Calculated properties

HgP2 (space group Cm, monoclinic), Te atom occupying a P lattice site (TeP) (site 2 of 2), 1 in 24 / r²SCAN+D3(BJ) / cell parameter a: 5.689 Å / cell length b: 3.285 Å / cell length c: 7.567 Å / average of the 3 shortest interatomic distances from the doping site: 2.651 Å / relative change in volume per atom: 0.960 %
InSnBr3 (space group R3c, rhombohedral) / DFT-HSE06 (remark: doubtful: it includes the strain energy of another functional's geometry) / formation energy: -0.8 eV atom⁻¹